DFT results

Compound & Case & Theory & Remark & in-plane infrared intensity I$_{x}$ + I$_{y}$ per cell [km/mol] \\
\hline
Si(001)-(2×1) surface terminated with hydrogen except at the reaction site & band of the twist of GeH2 bonded to two Si (mixed with the wag of GeH2 bonded to two Si; one mode per cell) at the reacting site before the step Cl* + H* → HCl(g) (with one atom from each of two neighbouring top atoms that aren't dimerised (SiH-Cl and GeH-H); each site atom also has an outer H), simulation cell of 2.4 nm² & GGA-PBEsol & not checked against measurements; rough, from few k-points & 230 \\
hydroxylated α-cristobalite SiO$_{2}$(101) (single silanols, 4.9 OH/nm²) & band of the bend of OH bonded to Hf and Si (one mode per cell) at the reacting site after the step O-HfCl3* + H2S → O-HfCl2(SH)* + HCl (earlier: HfCl4 binds at O-H and loses Cl as HCl), simulation cell of 1.6 nm² & GGA-PBEsol & not checked against measurements; the product may have lower forms; rough, from few k-points & 110 \\